Simulation summary

At the ωB97X-D3(BJ) level, the gas-phase oxidative addition WCp2 + HI → WHCp2I shows a separation in the product of the iodine and hydrogen atoms whose bond was cleaved of 2.97 angstrom, a BO_Mayer(I–H) of the broken bond in the product of 0.00, a d(W–I) of the new bond in the product of 2.77 angstrom, a W–I Mayer bond order in the product (new bond) of 0.82, a d(W–H) of the new bond in the product of 1.69 angstrom and a W–H Mayer bond order in the product (new bond) of 0.88.